First-principles data

amorphous InGaZnO_x (In/Ga/Zn molar ratio 1/4/1), O atom (of a hydroxyl; neighbours Ga at 1.94 Å (which has 4 O), Zn at 2.04 Å (4 O); H at 0.970 Å; 0.97 Å from the defect) at interstitial H (charge +1; as a hydroxyl; nearest metals Ga at 2.5 Å, Zn at 2.5 Å, In at 3.0 Å, Ga at 3.4 Å and In at 3.4 Å), 1 eV broadening, energy scale calibrated to ZnO's measured peak by LAK with a full core hole on r2SCAN geometries (remark: not checked against measurements; a learned potential made the glass) => peak cross-section of the O K-edge absorption (the only peak) 1.59 Mb
interstitial O near the orthorhombic HfO₂(100)/amorphous SiO₂ interface, 0.1 Å into the orthorhombic HfO2 from interface 1, bonded to 4 Hf at charge +1, bonded to 3 Hf at charge -2 by HISS (remark: one site in one model; the defect moves or rebonds away from this site; the same calculation in HSE06 missed its lab check) => transition level above valence band of orthorhombic HfO2 (+1/0) 2.27 eV